- monoclinic NaTl4 [C2/m, no. 12]: DFT-r2SCAN V/N 29.2 Å3/atom
- rhombohedral CsGeSbCl6 [R3m, no. 160]: r2SCAN+rVV10 V/N 35.5 Å3/atom
- tetragonal LiClF2 [I-42d, no. 122]: r2SCAN+rVV10 formation energy from the elements -1.78 eV/atom
- Mg2PdGa [F-43m]: DFT-r2SCAN V/N 16.4 Å3/atom
- LuGeF7 [P212121]: DFT-r2SCAN static relative permittivity 6.7
- orthorhombic HfOBr2 [Imm2, no. 44]: DFT-r2SCAN formation energy from the elements -2.27 eV/atom
- monoclinic SmNbO4 [P21/c, no. 14]: DFT-r2SCAN formation energy from the elements -3.39 eV/atom
- cubic Ag3NbS4 [P-43m, no. 215], temperature: 300, bands: hse06, doping: 19: Boltzmann transport at a constant relaxation time (r2SCAN's bands fitted to HSE06's, with spin-orbit coupling) p-type Seebeck coefficient S (10¹⁹ cm⁻³, 300 K, CRTA) 368 μV K⁻¹, transport effective mass at a hole density of 10¹⁹ cm⁻³ and 300 K 0.98 m0, hole Fermi-surface complexity factor (carrier density 10¹⁹ cm⁻³, T = 300 K) 2.4, maximum p-type power factor at room temperature (τ = 10 fs) 17.6 μW/(cm K²), peak thermoelectric power factor (PF) for holes along the most favourable axis at room temperature with a constant relaxation time of 10 fs 17.6 μW/(cm K²), ratio of the maximum p-type power factor along the best axis to the worst-axis power factor at the same carrier concentration and 300 K 1.0
- rhombohedral NaLaO2 [R-3m, no. 166]: r2SCAN+rVV10 formation energy from the elements -2.88 eV/atom
- Co2BeAl [Fm-3m]: phonons alone in r2SCAN, at 300 K electron mean free path λ at room temperature (r2SCAN) 27.5 nm
- tetragonal YCoAl5 [P4/mmm, no. 123]: DFT-PBEsol electrical resistivity at 300 K 9.8 uOhm cm
- tetragonal PuIr2B2C [I4/mmm, no. 139]: DFT-r2SCAN V/N 12.6 Å3/atom